Computed values

monoclinic MoHg7Mg7LiSe8S8 in Pm by r2SCAN+rVV10 → bulk modulus 50 GPa
hexagonal PtIr3Mo3 in P63/m by r2SCAN+rVV10 → bulk modulus 334 GPa
tetragonal Ba4KGeSe4 in P-42m by DFT-r2SCAN → bulk modulus 30 GPa
monoclinic Al4GaP5 in P21 by DFT-r2SCAN → bulk modulus 90 GPa
Cd4SiTe6 in Cc by r2SCAN+rVV10 → bulk modulus 31 GPa
L10 ZnPd by DFT-r2SCAN → bulk modulus 162 GPa
CuAl2-type iron digermanide by DFT-r2SCAN → bulk modulus 117 GPa
orthorhombic tantalum hemicarbide (Ta2C) in Pbcn by DFT-r2SCAN → bulk modulus 282 GPa
trigonal Ca3Au4B2F32 in P3 by r2SCAN+rVV10 → bulk modulus 12 GPa
triclinic FeNaB2O5 in P-1 by DFT-r2SCAN → bulk modulus 105 GPa
tetragonal SnPt2Sc2Sb in P-4m2 by DFT-r2SCAN → bulk modulus 121 GPa
rhombohedral HfLu3N4 in R-3m by DFT-r2SCAN → bulk modulus 210 GPa